{"compound": "wurtzite copper(I) chloride", "system": "under uniaxial strain of -3% in the [11-20] direction", "method": "RPBE", "theoretical band gap Eg [eV]": 0.7, "lab value": "unstrained CuCl (F-43m): band gap 3.4 eV"}
{"compound": "rhombohedral HfAl₂BaO₆", "space_group": "R32, rhombohedral", "method": "HSE06@PBE", "theoretical band gap Eg [eV]": 5.0}
{"compound": "tetragonal Hf₂ZrBa₃O₉", "space_group": "P4/mmm, tetragonal", "method": "HSE06@PBE", "theoretical band gap Eg [eV]": 5.2}
{"compound": "LuScSi2O7", "space_group": "C2", "method": "B3LYP", "theoretical band gap Eg [eV]": 7.0}